Simulation summary

formula & space group & case & method & remark & result \\
\hline
beta-Si$_{3}$N$_{4}$ & P6$_{3}$/m, no. 176 & magnesium-oxygen pair (Mg$_\text{Si}$–O$_\text{N}$), minimum-energy configuration at every charge state & DD-r2SCAN & not checked against measurements & relaxation volume (charge 0) 7.7 Å³ \\
CsCl-type RuAl & - & zinc atom occupying a ruthenium lattice site & DFT (PBEsol) & not checked against measurements & relaxation volume 1.6 Å³; slope of the formation energy with tensile biaxial strain in the (001) plane -24 meV/%; slope of the formation energy with tensile strain under uniaxial stress along [100] -8 meV/% \\
hexagonal GaN & - & hydrogen-hydrogen pair (H$_\text{i}$–H$_\text{i}$), minimum-energy configuration at every charge state & DFT (r2SCAN) & the pair may not be bound; not checked against measurements & relaxation volume (charge +2, Fermi level at the valence band top) 12.8 Å³; relaxation volume (charge +2, Fermi level at the conduction band bottom) 24.2 Å³; slope of the formation energy with tensile biaxial strain in the (001) plane (charge +2, Fermi level at the valence band top) -256 meV/%; slope of the formation energy with tensile strain under uniaxial stress along [100] (charge +2, Fermi level at the valence band top, minimum over orientations) -102 meV/%; slope of the formation energy with tensile strain under uniaxial stress along [100] (charge +2, Fermi level at the valence band top, maximum over orientations) -79 meV/% \\
C & Fd$\bar{3}$m, no. 227 & substitutional arsenic dopant, minimum-energy configuration at every charge state & DFT (r2SCAN) & - & relaxation volume (charge 0) 11.9 Å³; slope of the formation energy with tensile biaxial strain in the (001) plane (charge 0) -598 meV/%; slope of the formation energy with tensile strain under uniaxial stress along [110] (charge 0, minimum over orientations) -331 meV/%; slope of the formation energy with tensile strain under uniaxial stress along [110] (charge 0, maximum over orientations) -259 meV/% \\